Computed values

HfO2 (Pca21), Mg on Hf's site, charge -1, spin 1/2, about C1 symmetry, nucleus: Hf with 7 O at 2.02 to 2.24 Å, 2.24 Å from the atom with the most spin by HSE06 (remark: this charge is never the stable one; the electron may be partly the host's own; the isotropic part lacks core polarization) => principal ¹⁷⁷Hf hyperfine value (smallest in size) -15.4 MHz, principal ¹⁷⁷Hf hyperfine value (middle in size) -16.1 MHz, principal ¹⁷⁷Hf hyperfine value (largest in size) -16.6 MHz